Task: estimate the r²SCAN result for Hf2NiN in Cmcm, orthorhombic.
Answer: calculated band gap 0.0 eV

Task: estimate the HSE06+MBD (on r2SCAN+D4's structures) result for phosphorus tetroxide (P4O8) in C2/c, monoclinic (scheme: MBD, parts: molecules).
Answer: MBD-corrected HSE06 lattice energy E_latt 95.9 kJ mol⁻¹